Calculated properties

formula & case & method & remark & ¹⁷O quadrupole coupling constant [MHz] & Voronoi atomic spin population ρ [electrons] \\
\hline
monoclinic zirconium(IV) oxide & complex of scandium on the zirconium site and yttrium on the zirconium site (Sc_Zr–Y_Zr), charge -1, spin 1/2, about C1 symmetry, nucleus: O with 1 Sc at 2.15 Å, 1 Zr at 2.18 Å and 1 Y at 2.36 Å, with the most spin & r2SCAN on HSE06 geometries & this charge is never the stable one & -13.6 & 0.754 \\